According to DFT (PBE), the rubidium lead tin chloride Rb2PbSnCl6 (space group P4/mmm) has a crystal density of 3.259 g/cm3, an average nearest-neighbor distance ⟨d_NN⟩ of 3.040 Å, an a of 5.651 Å, a lattice constant c of 11.32 Å and a mean bond length between the Cl site and its 2 nearest neighbours of 2.827 Å.
At the DFT (PBEsol) level, the aluminum lanthanum iron oxide AlLaFe2O6 (space group R3) shows a crystal density of 5.754 g/cm3, an average nearest-neighbor distance ⟨d_NN⟩ of 1.965 Å, an a of 5.195 Å, a lattice constant c of 13.84 Å and a mean bond length between the La site and its 6 nearest neighbours of 2.466 Å.
At the DFT (PBE) level, CsRbMg2Br6 (space group P-6m2) shows a crystal density of 3.626 g/cm3, an average nearest-neighbor distance ⟨d_NN⟩ of 2.927 Å, an a of 7.735 Å, a lattice constant c of 6.597 Å and a mean bond length between the Br site and its 2 nearest neighbours of 2.692 Å.
According to rev-vdW-DF2, ordered Sn0.5Ge0.5Te (space group P4/nmm) has a crystal density of 6.211 g/cm3, an average nearest-neighbor distance ⟨d_NN⟩ of 3.030 Å, an a of 5.303 Å, a lattice constant c of 8.489 Å and a mean bond length between the Te site and its 4 nearest neighbours of 3.030 Å.
At the DFT (PBEsol) level, Cd2SeSO8 (space group Amm2) shows a crystal density of 4.658 g/cm3, an average nearest-neighbor distance ⟨d_NN⟩ of 1.685 Å, an a of 7.203 Å, a lattice parameter b of 5.497 Å, a lattice constant c of 8.351 Å and a mean bond length between the Cd site and its 6 nearest neighbours of 2.300 Å.
According to DFT (PBEsol), the gadolinium chromium germanide GdCrGe3 (space group P63/mmc) has a crystal density of 8.085 g/cm3, an average nearest-neighbor distance ⟨d_NN⟩ of 2.559 Å, an a of 6.019 Å, a lattice constant c of 5.592 Å and a mean bond length between the Gd site and its 12 nearest neighbours of 3.091 Å.
At the DFT (PBEsol) level, Cd2Sn2S3Se (space group Pm) shows a crystal density of 5.927 g/cm3, an average nearest-neighbor distance ⟨d_NN⟩ of 2.760 Å, an a of 6.826 Å, a lattice parameter b of 4.007 Å, a lattice constant c of 6.939 Å and a conventional unit cell angle β of 109.8 deg.
At the DFT (PBEsol) level, Co3NiSiSn (space group P3m1) shows a crystal density of 8.913 g/cm3, an average nearest-neighbor distance ⟨d_NN⟩ of 2.361 Å, an a of 4.015 Å, a lattice constant c of 5.102 Å and a mean bond length between the Sn site and its 11 nearest neighbours of 2.594 Å.